Calculations on tetragonal MgCu5Al2 [P4/mmm] with r²SCAN yield an absorption of a small sphere in water (400 to 700 nm) of 18 μm²/μm³ and an absorption of a small sphere in water (700 to 1350 nm) of 3.3 μm²/μm³. Calculations on Ag2SnTe3 [Imm2] with r²SCAN+rVV10 yield a wavelength (dip in reflectance) of 620 nm and a reflectance (dip in reflectance) of 26 %.